Computed values

RbNa2Np2O7 (rubidium sodium neptunium oxide) (No. 139) | DFT (r2SCAN) | electron density of states mass: 4.5 m_e | effective density of conduction states at 300 K: 2.4e+20 per cm³ | distance to the next conduction band of its spin: 0.00 eV | distance to the conduction bottom of the other spin: 0.37 eV | hole mass: 16 m_e | hole density of states mass: 21 m_e
In2Sn (C2/m) | DFT (r2SCAN) | mean Bader basin volume (In): 26.5 Å³ | mean Bader basin volume (Sn): 29.0 Å³
ordered ZnTe0.5Se0.5 (No. 122) | r²SCAN+rVV10 | electrons per atom (filled shells, Se 4p): 5.2 | band centre from the valence band top (filled shells, Se 4p): -2.89 eV
C12H32O22Yb2 (No. 2) | r²SCAN+rVV10 | elastic constant (C45): 4.9 GPa | elastic constant (C46): 1.1 GPa | elastic constant (C56): 3.1 GPa
intermetallic Hf2PtAl2 (No. 127) | DFT (r2SCAN) | interband ε2 (0.5 eV): 20 | interband ε2 (0.75 eV): 20 | interband ε2 (1 eV): 17 | interband ε2 (1.25 eV): 21 | interband ε2 (1.5 eV): 23 | interband ε2 (2 eV): 23
Mg2Zn2Ga (Immm) | DFT (r2SCAN) | electrons per atom (filled shells, Zn 3d): 10 | band centre from the Fermi level (filled shells, Zn 3d): -8.11 eV | electrons per atom (filled shells, Ga 4s): 1.6 | band centre from the Fermi level (filled shells, Ga 4s): -7.10 eV | electrons per atom (filled shells, Ga 4p): 3.7 | band centre from the Fermi level (filled shells, Ga 4p): -3.39 eV
Sr3TbRhO6 (strontium terbium rhodium oxide) (No. 167) | DFT (r2SCAN) | bulk over shear modulus: 1.82 | longitudinal sound speed: 5.59 km/s | transverse sound speed: 3.15 km/s | mean sound speed: 3.50 km/s | Debye temperature: 430 K | minimum lattice thermal conductivity: 1.1 W/(m K)
intermetallic MnPt14Cu (No. 123) | DFT (r2SCAN) | mean Bader basin volume (Mn): 9.3 Å³ | mean Bader basin volume (Pt): 15.8 Å³ | mean Bader basin volume (Cu): 9.9 Å³